First-principles data

CrOs3Al2 (space group Cmmm) by SevenNet-0 (machine-learned potential) → lowest optical phonon at the zone centre (negative if imaginary) 41.16 cm⁻¹
CoNb3 (space group No. 123) by MACE-MPA-0 (machine-learned potential) → lowest optical phonon at the zone centre (negative if imaginary) 91.95 cm⁻¹
MnTi7Ta4Hf4 (space group No. 215) by DFT (PBEsol) → lowest optical phonon at the zone centre (negative if imaginary) -80.71 cm⁻¹
Cd4Cu2La3 (space group No. 12) by PET-MAD-S 1.6 (machine-learned potential) → lowest optical phonon at the zone centre (negative if imaginary) 28.96 cm⁻¹
ZrSrTeO6 (space group No. 149) by DFT (PBEsol) → lowest optical phonon at the zone centre (negative if imaginary) 85.22 cm⁻¹
Sn8AuNi7 (space group No. 164) by hybrid DFT (HSE06) → lowest optical phonon at the zone centre (negative if imaginary) 59.51 cm⁻¹
Al2PtEu (space group No. 166) by DFT (PBEsol) → lowest optical phonon at the zone centre (negative if imaginary) 73.88 cm⁻¹
In4GeO3 (space group No. 139) by MACE-MPA-0 (machine-learned potential) → lowest optical phonon at the zone centre (negative if imaginary) -202.4 cm⁻¹
Ga3Y (space group No. 221), -2% biaxial strain in the (001) plane by PET-MAD-S 1.6 (machine-learned potential) → lowest optical phonon at the zone centre (negative if imaginary) 40.73 cm⁻¹
MgZnS2 (space group P-4m2), +0.75% biaxial strain in the (001) plane by SevenNet-l3i5 (machine-learned potential) → lowest optical phonon at the zone centre (negative if imaginary) 102.8 cm⁻¹
SrPbZrVO6 (space group F-43m) by PET-OMat-S (machine-learned potential) → lowest optical phonon at the zone centre (negative if imaginary) -120.0 cm⁻¹
Al3CuCo3Ir (space group No. 99) by MACE-MPA-0 (machine-learned potential) → lowest optical phonon at the zone centre (negative if imaginary) 85.16 cm⁻¹
NbIr2Co (space group Ama2) by SevenNet-0 (machine-learned potential) → lowest optical phonon at the zone centre (negative if imaginary) 58.93 cm⁻¹
AlCs3F6 (space group No. 139) by SevenNet-l3i5+D3(BJ) (machine-learned potential) → lowest optical phonon at the zone centre (negative if imaginary) -106.6 cm⁻¹
Al2Au2SeS3 (space group No. 5) by PET-MAD-S 1.6 (machine-learned potential) → lowest optical phonon at the zone centre (negative if imaginary) 32.96 cm⁻¹
SnCa2N2 (space group No. 12) by DFT (r2SCAN) → lowest optical phonon at the zone centre (negative if imaginary) -116.9 cm⁻¹